Simulation summary

Measurements on AlSb (F-43m) find a = 6.14 Å (300 K). At the HSE06 (as a correction to r2SCAN forces) level, AlSb in F-43m shows a length of lattice vector a of 6.154 Å.